Calculated properties

Compound & Symmetry & System & measured & Functional & Formation energy [eV per atom] \\
\hline
RbAs & P212121 & - & - & r2SCAN meta-GGA & -0.6 \\
WMoAs2Te2 & P63mc & no spin & - & r2SCAN+D4 & -0.2 \\
LiTaMoO$_6$ & P31c, #159 & - & - & DFT-LDA & -2.6 \\
Sc$_4$AgC$_2$I & P$\bar{6}$m2, #187 & - & - & r2SCAN+rVV10 & -0.7 \\
LiMg$_2$Pt$_2$ & Immm, #71 & - & - & GGA-PBEsol & -0.7 \\
RbNaSnO3 & C2/c & - & - & r2SCAN+rVV10 & -1.9 \\
SrPbAlNbO6 & F-43m & - & - & DFT-LDA & -2.9 \\
cubic perovskite SrWO$_3$ & - & - & - & GGA-PBEsol & -2.5 \\
TaSeS & P6$_3$mc, #186 & - & - & r2SCAN meta-GGA & -1.1 \\
TlPbPS$_4$ & Pnma, #62 & - & - & r2SCAN+rVV10 & -0.5 \\
In$_3$SCl & R3c, #161 & - & - & r2SCAN+rVV10 & -0.4 \\
Na$_{15}$Pb$_4$ & I$\bar{4}$3d, #220 & - & - & r2SCAN meta-GGA & -0.2 \\
KBaSb & P$\bar{6}$2m, #189 & - & - & HSE06 hybrid DFT & -0.9 \\
RuRhP$_2$ & P2$_1$/m, #11 & - & - & r2SCAN meta-GGA & -0.7 \\
Ba2ZnP2 & Ibam & - & - & r2SCAN+rVV10 & -1.1 \\
NiPd$_2$Be$_3$ & P4/mmm, #123 & - & - & GGA-PBEsol & -0.6 \\
KNaO & P$\bar{6}$2m, #189 & - & - & r2SCAN meta-GGA & -1.2 \\
Sc$_2$Fe$_3$Ga & P6$_3$/mmc, #194 & - & - & r2SCAN+rVV10 & -0.3 \\
Tl$_4$Nb$_2$O$_7$ & P$\bar{3}$m1, #164 & - & - & r2SCAN meta-GGA & -1.9 \\
LiLuTl$_2$ & I4/mmm, #139 & - & - & r2SCAN meta-GGA & -0.3 \\
Cs6CdC48 & P2/m & - & - & GGA-PBEsol & 0.0 \\
TiPN$_3$ & C2/c, #15 & - & - & r2SCAN meta-GGA & -1.1 \\
V3Mo3P2 & I222 & - & - & r2SCAN meta-GGA & -0.5 \\
antimony(III) oxychloride (SbOCl) & C2/c, #15 & - & SbOCl (monoclinic, P21/c): formation enthalpy = -374 kJ/mol & r2SCAN+rVV10 & -1.3 \\